Computed values

We ran HSE06-D3(BJ)//r2SCAN+rVV10 with a ωB97M-V cluster correction on the etch step (*CH2)SiF2(CH3) + HF(g) + NH3(g) → *CH3 + NH3(g) + SiF3(CH3)(g) (HF breaking the last Si-C back bond, with NH3 as the proton's relay) on α-cristobalite SiO2(101) slab terminated by 4.9 single Si–OH groups per nm² of surface (supercell cross-section 1.63 nm²) (remark: not checked against measurements; a proton is already shared or passed in the adsorbed state) and found that its co-adsorption energy of the two reactant molecules (negative if bound) is -1.59 eV.